DFT results

fluorinated (001)-oriented m-HfO<sub>2</sub> slab with 7.6 bridge-bonded F atoms per nm², Br atom (bonded to Hf of the surface) of reacted HBr (split into Br (on Hf) and H (on O)), surface concentration Γ = 0.95 nm⁻² by PBEsol ΔSCF on r2SCAN+rVV10 geometries (remark: its lab check passed, but had no case like this; one of several forms of this termination; the surface is metastable, as it has a lower form; other products may be lower) → core-level Br 3d5/2 binding energy (from the vacuum level of the adsorbate-free surface, calibrated to one measured line) 73.96 eV
β-Si3N4(0001) with 6.0 Si-H and 6.0 NH per nm², Br atom (no bond to the surface; accepting 3 H bonds from N) of reacted HBr (split into Br (with no bond to the surface) and H (on N)), surface concentration Γ = 0.67 nm⁻² by r2SCAN ΔSCF on r2SCAN+rVV10 geometries (remark: its lab check passed, but had no case like this; other products may be lower) → core-level Br 3d5/2 binding energy (from the vacuum level of the adsorbate-free surface, calibrated to one measured line) 71.46 eV